reactant complex of the gas-phase addition Mo((CH3)3CN)2Cl2 + N2H4 → Mo((CH3)3CNH)((CH3)3CN)(NH2NH)Cl2, in the singlet electronic state / PBE0-D3(BJ)//ωB97X-D3(BJ) (remark: not checked against measurements) / H(298 K) − ΣH(free reactants, 298 K): -75.2 kJ mol⁻¹
Ru(0001) with hcp-site O at one-quarter-monolayer coverage in a (2×2) arrangement, band of the W-O stretch of O bonded to Ru and W (one mode per cell) at the reacting site after the step WF6 → WF5* + F*, 1.0 nm² per periodic cell / rev-vdW-DF2 (remark: not checked against measurements; the product may have lower forms) / IR intensity per cell with the field normal to the surface: 23 km/mol
interstitial C at the coincidence interface of tetragonal MoSi2(110) with O-terminated α-quartz SiO2(0001), 1.59 nm² of interface per solute atom, surface cell ratio 9:7, relative rotation 19°, residual SiO₂ strain 4.4% / 4% / r²SCAN (remark: this method missed its lab check; an idealized interface, with no sites tried inside the SiO2; the partner has distorted; the conductor would break within itself first; the fracture surfaces are metastable; the bare oxygen-rich face may have a lower form) / Rice-Wang embrittlement energy per solute atom, signed negative for embrittlers and positive for cohesion enhancers, solute ending up on the MoSi₂ fracture surface: -0.04 eV / change in work of separation per unit area, solute on the MoSi₂ fracture surface: 0.00 J m-2
α-Al₂O₃ (#167), platinum interstitial, net spin moment: 1 μB for charge -1, 0 μB for charge -2, metastable defect configuration for charge -2 / DD-r2SCAN (remark: one charge is never the lowest (negative U); such values missed their lab check) / PL band width W(0 K) for electron capture by the -1 state: 0.56 eV / PL band width W(0 K) for hole capture by the -2 state: 0.59 eV
(-111) facet of monoclinic HfO₂ hydroxylated to 2.3 terminal and 2.3 bridging OH sites per nm², band of the Hf-Cl stretch of Cl bonded to Hf (mixed with the skeletal bend at Hf bonded to two Cl and three O; 2 modes per cell) at the reacting site before the step (O)2HfCl2* + H2O → (O)2HfCl(OH)* + HCl (earlier: HfCl4 binds at O-H and loses Cl as HCl, then the grafted group loses Cl as HCl to another O-H), 1.3 nm² per periodic cell / GGA-PBEsol (remark: such values missed their lab check in r2SCAN+rVV10; less sure, as it couples to atoms that were held) / intensity-weighted average harmonic wavenumber: 376 cm-1
ordered Hf₀.₅Zr₀.₅O₂ (#7), vacancy–silicon complex (Vac_O–Si_Hf), 2Hf+1Zr-coordinated O site (mean 2.11 Å), net spin polarization 1 μB in the +1 charge state and 0 μB in the 0 charge state, +1 state taken in its metastable configuration / HISS (remark: it has rearranged away from the named sites; one charge is never the lowest (negative U)) / offset ΔQ of the potential energy curve minima for charge states +1 and 0: 3.39 amu^½ Å / largest atomic displacement between the +1 and 0 charge states: 0.32 Å
wurtzite GaN (P63mc), B on Ga's site next to Li on Ga's site, charge -1, C1 symmetry, local vibrational mode: the 9th highest of 9, in a phonon gap / r²SCAN / mode kinetic energy fraction on N at 1.60 Å from the defect's B: 0.42 / fractional contribution of the defect's lithium atom to the kinetic energy of the mode: 0.12 / fractional contribution of the defect's boron atom to the kinetic energy of the mode: 0.10 / mode kinetic energy fraction on N at 1.66 Å from the defect's B: 0.07
SiCl₂F₂ adsorbate on a Ni/Si-terminated NiSi(010) slab (bulk axes b < a < c) / detailed balance with unit sticking on optB88-vdW//rev-vdW-DF2 (remark: the same calculation in rev-vdW-DF2 missed its lab check on binding energies) / log10(k_des/s⁻¹) at 200 °C: 12.2 / log10(k_des/s⁻¹) at 300 °C: 12.8 / log10(k_des/s⁻¹) at 400 °C: 13.2
(101) surface of α-cristobalite SiO₂ with 4.9 Q³ silanols per nm², reaction O-SiH2Me* + O → O-SiH2(CH2)* + OH (hydrogen abstraction by a radical; following O-H* + SiH3Me → O-SiH2Me* + H2; the grafted Si is bonded to one O of the surface), A_cell = 1.63 nm² / r2SCAN+rVV10 / μ_after − μ_before for the surface in this step (per cell, outward component, without any gaseous product): -0.03 e Å
cubic O₃Y₂ (#206), silicon–nitrogen complex (Si_Y–N_O), charge -1, spin 1/2, on the Y site with 6 O at a mean 2.28 Å, about C1 symmetry, nucleus: O with 4 Y at 2.23 to 2.30 Å, 4.26 Å from the atom with the most spin / HSE (remark: this charge is never the stable one) / local p-channel spin population (PAW-sphere projection): 0.013 electrons
β-Ga₂O₃, vacancy–lithium complex (Vac_O–Li_Ga), charge 0, on the O site with 3 Ga at 1.84 to 1.94 Å and the Ga site with 4 O at 1.84 to 1.87 Å, atom: O with 2 Ga at 1.78 to 1.85 Å and 1 Li at 1.79 Å, 1.8 Å from the defect / r²SCAN / ground-state q_Bader(O): -1.33 e / Bader charge difference Δq of O (defective minus pristine crystal): -0.03 e
cubic In₂O₃, phosphorus substitutional on oxygen, charge +2, spin 1/2, about C1 symmetry, nucleus: O with 4 In at 2.13 to 2.25 Å, 2.95 Å from the atom with the most spin / DD-PBE0 on HSE06 geometries (remark: this charge is never the stable one) / isotropic hyperfine parameter a for ¹⁷O: -13.3 MHz / A_dip(¹⁷O) (A∥ = A_iso + 2A_dip): -8.00 MHz / C_Q(¹⁷O): 1.88 MHz / atomic spin population (Voronoi partitioning): 0.048 electrons
α-Ta, indium–vacancy pair (Vac_Ta–In_Ta), lowest-energy structure on the migration pathway / RPBE (remark: a rival form or path lies close; the same calculation in PBEsol missed its lab check) / lowest eigenvalue of the elastic dipole tensor (positive for lattice expansion): -6.6 eV / middle principal value of the elastic dipole tensor P_ij (positive = expands the crystal): -5.1 eV / maximum eigenvalue of the elastic dipole tensor P_ij (positive = expansive): -5.1 eV
vapor-phase conversion of AlH(CH₃)Cl and BH₃ into AlH₂Cl and BH₂CH₃ by exchange of ligands / collision-limit rate theory on PW6B95-D3(BJ)//ωB97X-D3(BJ) (remark: not checked against measurements; no saddle was found, and the real rate may be far lower; the pair may be trapped as a complex) / log10 of an upper limit on the rate constant (cm³ molecule⁻¹ s⁻¹) at 100 °C in the high-pressure limit: -9.2 / log10 of an upper limit on the rate constant (cm³ molecule⁻¹ s⁻¹) at 200 °C in the high-pressure limit: -9.2 / log10 of an upper limit on the rate constant (cm³ molecule⁻¹ s⁻¹) at 300 °C in the high-pressure limit: -9.1 / log10 of an upper limit on the rate constant (cm³ molecule⁻¹ s⁻¹) at 400 °C in the high-pressure limit: -9.1
thermal ALD of Mo2N on Mo/N-terminated β-Mo2N(001) from Mo((CH3)3CN)2(N(CH3)2)2, then H2, then NH3, doses: 10 Pa for 2 s then 100 Pa for 10 s then 100 Pa for 10 s, with 5 s purges / a mean-field microkinetic model on rev-vdW-DF2 (worse than guessing on published processes) (remark: this model missed its lab check; the model lacks some of a nitride's states, so a lack of growth may be false; the model has no sink for the precursor's carbon, so any that stays limits growth; saturation is unsure, as dense layers rebuild the surface; no growth of Mo2N; that may be false, as this functional puts deposition too far uphill) / net GPC (Mo, 100 °C): 0.00 atoms/nm² / net GPC (N, 100 °C): 0.00 atoms/nm²
intermediate of the gas-phase silylation Ir(cod)Cp + SiH4 → Ir(SiH3)(cod) + CpH, singlet, whose only reacting bonds are the old Ir-C and the new Ir-Si; cod: 1,5-cyclooctadiene / PW6B95-D3(BJ)//ωB97X-D3(BJ) (remark: not checked against measurements) / H(298 K) − ΣH(free reactants, 298 K): 48.8 kJ mol⁻¹
unsupported (11-20) film of hexagonal (P-3m1) La₂O₃, 8 cation layers thick, orientation given for a 3.9 × 3.9 × 6.1 Å bulk cell, each surface carrying 2 adsorbed H₂O per 41 Å² / r2SCAN+rVV10 (remark: not checked against measurements) / cation-plane spacing d(1–2), numbered from the outermost plane, mean of top and bottom: 2.085 Å / cation-plane spacing d(2–3), numbered from the outermost plane, mean of top and bottom: 1.945 Å / cation-plane spacing d(3–4), numbered from the outermost plane, mean of top and bottom: 1.988 Å / cation-plane spacing d(4–5), numbered from the outermost plane, mean of top and bottom: 1.944 Å
Zn adatom on Mo(100) / transition-state theory on PBEsol (remark: the same calculation in r2SCAN+rVV10 missed its lab check on barriers) / single-path hopping rate in the most favourable direction at 25 °C: 0.048 s⁻¹ / single-path hopping rate in the most favourable direction at 100 °C: 31 s⁻¹ / single-path hopping rate in the most favourable direction at 250 °C: 51000 s⁻¹ / single-path hopping rate in the most favourable direction at 400 °C: 3e+06 s⁻¹
non-crystalline In–Ga–Zn oxide with [In]:[Ga]:[Zn] = 4:2:3, O atom (bonded to 3 In and 1 Zn; 3.06 Å from the defect) at an O vacancy holding two H (charge 0; as two H on metals; the missing O was bonded to 1 In, 1 Ga and 2 Zn; nearest metals Ga at 1.6 Å, Zn at 1.9 Å, In at 2.5 Å, Zn at 2.7 Å and Zn at 3.4 Å) / r²SCAN (remark: not checked against measurements; a learned potential made the glass; with the core hole its sign may differ) / initial-state O 1s core-level shift (CLS) from the mean O binding energy in the defect-free film: 0.07 eV / initial-state oxygen 1s core-electron binding energy minus that of the same atom without the defect: -0.23 eV
amorphous HfO₂ film on a monolayer of WSe₂, Hf atom (bonded to 1 H at 1.89 Å and 5 O at 2.04 to 2.12 Å; bonded to the added H; 5.4 Å into the amorphous HfO2 from the interface) at interstitial H (charge -1; 6.6 Å into the amorphous HfO2 from the interface) in a stack / r2SCAN ΔSCF on HSE06+D3(BJ) geometries (remark: atoms' shifts narrowly missed their lab check; one small model of the interface; includes a wider rearrangement of the stack; the frozen core made Hf's shifts 21% too large in test molecules) / ΔBE (Hf 4f, same atom, with defect minus without): -0.77 eV
rock-salt-structured MgO with Mg-site Cd substitution (2 in 16 f.u.), one quasi-random cell, stress-free, space group Fmmm, pseudocubic axes a ≤ b ≤ c / PBEsol on r2SCAN+rVV10 geometries (remark: not checked against measurements) / mean O Born charge Z* parallel to a: -2.03 e / mean Born effective charge Z*_bb of O: -2.03 e / average Born effective charge of O along the c axis: -2.03 e
amorphous oxide of Ga and Zn in the atomic ratio 1:2, Zn atom (with a share of the trapped electrons; neighbours O at 2.02, 2.06 and 2.10 Å; nearest metal Ga at 2.44 Å; 3.83 Å from the defect) at interstitial H (charge -1; as a hydroxyl; nearest metals Ga at 2.3 Å, Ga at 2.5 Å, Ga at 2.5 Å, Zn at 3.0 Å and Zn at 3.5 Å) / HSE06 ΔSCF on r2SCAN geometries (remark: not checked against measurements; a learned potential made the glass; metals trap two of the electrons, and in HSE06 such forms are almost never as stable as charge +1; without the cell's charged background, about 0.2 eV higher per unit of positive charge) / ΔBE(Zn 2p) relative to the Zn mean in the defect-free film: -0.43 eV
amorphous In-Zn oxide (In:Zn = 1:5), Zn atom (neighbours O at 1.95, 1.98 and 1.99 Å; H at 1.61 Å; nearest metal Zn at 2.82 Å; 1.61 Å from the defect) at interstitial H (charge -1; as H on metal; nearest metals Zn at 1.6 Å, Zn at 1.7 Å, Zn at 2.4 Å, Zn at 2.5 Å and In at 3.1 Å) / r²SCAN (remark: such values missed their lab check; a learned potential made the glass; usually not the lowest form at this charge) / nuclear quadrupole coupling constant C_Q of ⁶⁷Zn: -8.5 MHz / electric-field-gradient (EFG) asymmetry η: 0.43
reaction Si(OH)₃(OC(O)(CH₃)) + HF → CH₃COOH + SiF(OH)₃ in aqueous solution, 1 M undissociated species in pure water, implicit solvent only / DLPNO-CCSD(T)/CBS//B3LYP-D4 plus ωB97M-V/SMD solvation (remark: checked against only a few measurements; the continuum hydrates HF too weakly) / ΔG at 25 °C: -57.7 kJ mol⁻¹
Rh (Fm-3m), in shear on (110) along [1-10], other stresses relaxed / r²SCAN (remark: run without spin, though a magnetic state lies lower at the highest stress) / elastic strain energy per atom at a shear strain of 1.4%: 1.1 meV/atom / elastic strain energy per atom at a shear strain of 3.5%: 6.6 meV/atom / elastic strain energy per atom at a shear strain of 7%: 26.0 meV/atom / elastic strain energy per atom at a shear strain of 10.5%: 57.3 meV/atom / elastic strain energy per atom at a shear strain of 14%: 99.3 meV/atom
vacancy-compensated Si-doped rocksalt Zn₀.₆₇Mg₀.₃₃O (Si on 2.08% and vacancies on 2.08% of all cation sites), zero stress, one Zn₃₀Mg₁₆SiO₄₈ special quasirandom structure (SQS) / r2SCAN+rVV10 (remark: this method missed its lab check) / energy relative to the wurtzite phase: -9.9 meV per formula unit
SiH₃N(CH₃)₂ on Si-precovered (8.8 nm⁻²), Si-terminated C54-TiSi₂(111), slab cell with a surface area of 1.36 nm² / rev-vdW-DF2 (remark: this method missed its lab check on clean surfaces; an adsorbed state may be short-lived; it binds differently on the clean surface) / change in adsorption energy relative to the clean surface (positive = weaker binding): 0.15 eV
perovskite cell of 8 CaTiO₃ units with co-substitution of 1 Ca by Na and 1 O by F, min-energy config. found, stress = 0, SG Pm, axes a_pc ≤ b_pc ≤ c_pc / DFT-LDA (remark: not checked against measurements) / lattice constant a: 3.762 Å / b lattice parameter: 3.771 Å / unit-cell edge length c: 3.772 Å / V/Z: 53.50 Å3
N on Si's site with added H near the interface of pseudomorphic Si0.75Ge0.25 on Si(001), 0.3 Å from interface 1 on the Si side / HSE (remark: one site in one model; not checked against measurements) / defect passivation energy with a reservoir of H₂ molecules and a mid-gap Fermi level in Si₀.₇₅Ge₀.₂₅ (negative for an exothermic reaction): -0.68 eV
a shorted capacitor of polar (Pca21) ZrO2 (001) between Ti-ended TiN(111) electrodes, 8 cation planes thick, rock-salt TiN strained to fit the film, abrupt single-domain model, polarization counted from cubic fluorite, with 1/2 F added for each outermost cation at its top interface, polarized toward the top interface / HSE06 band edges on the r2SCAN+rVV10 line-up (remark: this method missed its lab check) / n-type SBH (polarization away from the interface): 1.28 eV / electron Schottky barrier height with polarization pointing toward the interface: 1.24 eV / hole Schottky barrier height with polarization pointing away from the interface: 4.30 eV / p-type Schottky barrier with polarisation pointing towards the interface: 4.33 eV
non-crystalline In–Ga–Zn oxide with [In]:[Ga]:[Zn] = 1:2:1, O atom (bonded to 2 In and 1 Zn; 2.94 Å from the defect) at an O vacancy holding two H (charge 0; as two H on metals; the missing O was bonded to 2 In, 1 Ga and 1 Zn; nearest metals Zn at 2.1 Å, In at 2.2 Å, Ga at 2.3 Å, In at 2.4 Å and In at 3.3 Å) / r²SCAN (remark: not checked against measurements; a learned potential made the glass; with the core hole its sign may differ) / initial-state O 1s core-level shift (CLS) from the mean O binding energy in the defect-free film: -0.59 eV / initial-state oxygen 1s core-electron binding energy minus that of the same atom without the defect: 0.06 eV
Ru-site Ti at the commensurate RuAl(110)/TiN(111) heterointerface, N-terminated on the TiN side, 1.64 nm² of interface per solute atom, surface cell ratio 13:21, relative rotation 11.3°, residual TiN strain 1.7% / -1.2% / r²SCAN (remark: not checked against measurements; an idealized interface, with no sites tried inside the TiN; the host has moments that may be an artifact) / fracture-surface segregation energy of a substitutional solute relative to bulk RuAl, solute on the RuAl side (negative if bound): -0.91 eV